Calculated properties

DFT (r2SCAN) predicts that Zr5In7Ga5Sn3 in I4/m has a magnetic moment of 0.00 μB/atom.